First-principles data

BaLu₂S₄ (space group No. 62) | an optimally tuned hybrid (PBE-based) | tuned short-range exact-exchange admixture 34.3 % | WF spread Ω for the orbital used to tune the hybrid 2.52 Å²
ZrTiMn3Si (space group P63mc), (10-10) surface | r²SCAN | E_vac − E_F 4.16 eV
VCo3Pd2 (space group C2/m) | r²SCAN | ρ 9.60 g/cm3 | energy above the lowest-energy combination of other phases 106 meV atom⁻¹ | cohesion energy 4.56 eV/atom | density of states at the Fermi energy 0.82 per eV per atom
TiC6 (space group R-3m) | r²SCAN | volume per atom 8.6 A^3/atom
ScOsO4 (space group I41md) | HSE | volume per atom 11.3 A^3/atom
MnFe₂Pd(110) slab (space group No. 71) | r²SCAN | surface energy σ 1.99 J m⁻²
LaMoGa (space group No. 51) | r²SCAN | ρ 7.04 g/cm3 | energy above the lowest-energy combination of other phases 41 meV atom⁻¹ | cohesion energy 4.55 eV/atom | density of states at the Fermi energy 0.54 per eV per atom
Be₁₅Al₄O₂₁ (space group No. 157) | G0W0@r2SCAN, before the exciton | computed G₀W₀ quasiparticle gap (excitonic effects neglected) 10.61 eV
CuScSnS₃ (space group No. 36) | DD-r2SCANH with spin-orbit coupling | computed E_gap 1.82 eV
Lu2NiO4 (space group Fd-3m) | r2SCAN+U | largest local moment 1.73 Bohr magnetons | saturation magnetization 0.00 T | ferromagnetic stabilization energy relative to the lowest competing magnetic order -1 meV per magnetic atom
CaCeEuYBi2Au2O12 (space group P1), (001) surface | GGA-PBEsol | surface energy σ 0.74 J m⁻²
Ti₂MnNiSi₂(010) slab (space group No. 31) | r2SCAN+rVV10 | surface energy σ 2.82 J m⁻²
Ti₅Cr₄ (space group No. 164) | r²SCAN | net spin moment 0.00 Bohr magnetons per atom
CrRuSbO₆ (space group No. 102) | r2SCAN+U | shear modulus μ 116 GPa | tensile modulus 299 GPa
Zn₃RuO₅ (space group No. 194) | r²SCAN (remark: the magnetic order is undecided) | largest local moment 1.00 Bohr magnetons | saturation magnetization 0.20 T | modulus of the electron spin polarization P(E_F) 65 % | ferromagnetic stabilization energy relative to the lowest competing magnetic order 0.0 meV per magnetic atom
VN₂O₇ (space group No. 2) | r2SCAN+U+rVV10 | volume per atom 13.4 A^3/atom